Computed values

monoclinic Pt2VS3Se3 (Cm, no. 8), two-dimensional crystal, 2-layer by r²SCAN+D3(BJ) -> mean distance to the closest neighbouring atom 2.388 Å, separation of the outermost nuclei along the surface normal 8.781 Å, average interlayer spacing 5.659 Å
(001) monoclinic TcRb2Br2I4 surface (C2/m, no. 12), d_slab = 6.3 Å by r2SCAN -> mean distance to the closest neighbouring atom 2.830 Å, film thickness t from the outermost nuclear positions 3.272 Å, separation of the closest pair of atoms 2.507 Å